First-principles data

GaAs (gallium(III) arsenide), Mg(Ga), charge -1 | r²SCAN | Mg displacement from the ideal lattice site: 0.00 angstrom